First-principles data

TlNi2S2 (space group I4/mmm) was studied in vdW-DF-cx (remark: doubtful: it includes the strain energy of another functional's geometry), where its energy of formation equals -0.5 eV/atom.
Within LDA, Cu3MgO4 (space group P-43m) is found to have a net moment of 0.0 μB/atom.
TiSO5 (space group Pnma) (+1.6% biaxial strain in the (001) plane) was studied in PBE (remark: doubtful), where its mean electron mass equals 1.03 m_e.
Within PBE, GaAlIn6Se8 (space group Amm2) is found to have a mean electron mass of 0.47 m_e.